First-principles data

crystal; symmetry; case; method; computed Eg [eV]; experiment
YAu3; Pmmn; -; hybrid DFT (HSE06); 0.00; -
Ag3PTe4; Pmn21; -; hybrid DFT (HSE06); 0.74; -
VGe3O8; Immm; -; DFT (r2SCAN); 1.11; -
La₅Cu₄Zn; P4/mmm; (110) slab, 7.6 Å slab; HSEsol; 0.00; -
ordered Mg₁.₅Zn₀.₅GaPN₄; P1; -; hybrid DFT (HSE06); 3.96; -
HfSeH2; R3m; -; hybrid DFT (HSE06); 1.14; -
ordered Sr₀.₂₅Ca₁.₇₅Ni; P1; -; vdW-DF-cx; 0.00; -
Sc5IrZn4; P4/mmm; -; BLYP; 0.00; -
Mg₅HfAu₆; C2/m; (100) slab, 7.0 Å slab; SG4; 0.00; -
hexagonal C40 titanium disilicide; -; (0001) slab, 10.9 Å slab; hybrid DFT (HSE06); 0.00; bulk TiSi2 (face-centred orthorhombic, Fddd): band gap = 0 eV (a metal, no gap)
TlFeBr₃; Pnma; (010) slab, 7.6 Å slab; hybrid DFT (HSE06); 2.88; -
In₂Ga₄SeS₅; Cm; -; HSE06+D3; 2.05; -